First-principles data

| compound | case | theory | remark | ⟨d_NN⟩ around Ti [angstrom] | minimum nearest-neighbour distance of Ti [angstrom] | longest first-neighbour distance around the titanium atom [angstrom] | Ti off-centering distance [angstrom] | mean nearest-neighbour distance at the substitution site in the pristine host [angstrom] |
|---|---|---|---|---|---|---|---|---|
| InGaZnO4:Ti (R3m) at a doping concentration of 4.9×10²⁰ cm⁻³ (4% of In replaced) | separate-layer Ga and Zn ordering, periodic doping with neutral dopants, undoped r2SCAN lattice constants kept, 3m site | r2SCAN | not checked against measurements | 2.017 | 1.959 | 2.074 | 0.09 | 2.188 |